DFT results

At the PBE level, white tin (elemental tin) shows a density of states within about 0.2 eV of the Fermi level of 0.466 states/eV per atom and a mean Fermi velocity of 12.93 10⁵ m/s.

At the LAK level, Pt4SiGe5 (Imm2) (on the lattice of Sn4SiGe5) (remark: doubtful: a control may not isolate what it is meant to, or may not be quite as described) shows a density of states within about 0.2 eV of the Fermi level of 0.528 states/eV per atom.